Calculated properties

We ran PET-OMat-S (machine-learned potential) on Br2 Cs1 I1 Pb1 (#123) ((100) in-plane biaxial strain of +1.6%, no out-of-plane cell relaxation) and found that its lowest optical phonon frequency at Γ (imaginary shown as negative) is -27.63 cm-1.

We ran rev-vdW-DF2 on Al2 As1 B2 N3 (#25) and found that its lowest optical phonon frequency at Γ (imaginary shown as negative) is -271.6 cm-1.

We ran MACE-MPA-0+D3(BJ) (machine-learned potential) on 3C-SiC (F-43m) (-3% biaxial strain in the (001) plane) and found that its lowest optical phonon frequency at Γ (imaginary shown as negative) is 784.1 cm-1.

When unstrained SnO2 (P42/mnm) is measured, the refractive index is 1.997 (at 589 nm). When unstrained SnO2 (rutile, P42/mnm) is measured, the electronic permittivity is 3.9. We ran PBEsol on anatase-type SnO2 (I41/amd) (-4.5% biaxial strain in the (100) plane, other dimensions held) and found that its lowest optical phonon frequency at Γ (imaginary shown as negative) is 122.9 cm-1, its ε∞ (isotropic average) is 3.831 and its n∞ (orientational average) is 1.957.

When γ-TiAl (#123) ((100) in-plane biaxial strain of +2.4%, no out-of-plane cell relaxation) is calculated with MEAM (force field), the lowest optical phonon frequency at Γ (imaginary shown as negative) is 207.8 cm-1.

When Al4 Fe1 Hg1 S8 (#216) is calculated with MACE-MPA-0 (machine-learned potential), the lowest optical phonon frequency at Γ (imaginary shown as negative) is 68.28 cm-1.

When ordered AlAs0.4Sb0.6 (#119) ((001) plane strained biaxially by +1%) is calculated with SevenNet-l3i5 (machine-learned potential), the lowest optical phonon frequency at Γ (imaginary shown as negative) is 48.51 cm-1.

When Lu1 O3 Y1 (#156) is calculated with PBE, the lowest optical phonon frequency at Γ (imaginary shown as negative) is 117.1 cm-1.

When ordered In0.8Al0.2Sb (#8) is calculated with PET-OMAD-S (machine-learned potential), the lowest optical phonon frequency at Γ (imaginary shown as negative) is 37.92 cm-1.

When ordered Cd0.5Hg0.5S (#156) ((0001) plane strained biaxially by +1.5%) is calculated with Stillinger-Weber (force field), the lowest optical phonon frequency at Γ (imaginary shown as negative) is 74.05 cm-1.

We ran PBEsol on ordered Li0.5Na0.5O (#123) and found that its lowest optical phonon frequency at Γ (imaginary shown as negative) is -120.0 cm-1.

When Ni1 Pd1 Zn2 (#47) is calculated with optB88-vdW, the lowest optical phonon frequency at Γ (imaginary shown as negative) is 120.7 cm-1.

When Co1 Ni1 Ru2 (#156) is calculated with PET-OMat-S (machine-learned potential), the lowest optical phonon frequency at Γ (imaginary shown as negative) is 121.9 cm-1.

We ran SevenNet-l3i5 (machine-learned potential) on NaBiF2Br2 (P4mm) (-1% biaxial strain in the (001) plane) and found that its lowest optical phonon frequency at Γ (imaginary shown as negative) is 20.92 cm-1.

When O6 Pb1 Sn2 Sr1 (#99) is calculated with PBE, the lowest optical phonon frequency at Γ (imaginary shown as negative) is -78.37 cm-1, the ε∞ (isotropic average) is 5.198 and the n∞ (orientational average) is 2.280.

We ran SevenNet-0+D3(BJ) (machine-learned potential) on Ge2 O8 Si1 W1 (#12) and found that its lowest optical phonon frequency at Γ (imaginary shown as negative) is 129.1 cm-1.

We ran PET-OMat-S+D3(BJ) (machine-learned potential) on LiCaSb (P4/nmm) (+1% biaxial strain in the (001) plane) and found that its lowest optical phonon frequency at Γ (imaginary shown as negative) is 82.22 cm-1.

We ran PBEsol on defect chalcopyrite ZnIn2Se4 ((001) plane strained biaxially by +2%) and found that its lowest optical phonon frequency at Γ (imaginary shown as negative) is 65.66 cm-1.

When B20 RuGe (#198) ((001) plane strained biaxially by -0.75%) is calculated with PBEsol, the lowest optical phonon frequency at Γ (imaginary shown as negative) is 116.8 cm-1.

When Fe1 Ni1 Pd1 Pt1 (#47) is calculated with EAM (force field), the lowest optical phonon frequency at Γ (imaginary shown as negative) is 117.5 cm-1.

We ran SevenNet-0+D3(BJ) (machine-learned potential) on Ga1 N6 Sc5 (#12) and found that its lowest optical phonon frequency at Γ (imaginary shown as negative) is 130.8 cm-1.

When Ag2 Ge1 O3 (#36) is calculated with MACE-MPA-0 (machine-learned potential), the lowest optical phonon frequency at Γ (imaginary shown as negative) is 20.36 cm-1.

When Eu3 In4 Pt4 (#217) is calculated with MACE-MPA-0 (machine-learned potential), the lowest optical phonon frequency at Γ (imaginary shown as negative) is -25.28 cm-1.

We ran PBEsol on Na3LiS4 (P-6m2) and found that its lowest optical phonon frequency at Γ (imaginary shown as negative) is -54.18 cm-1.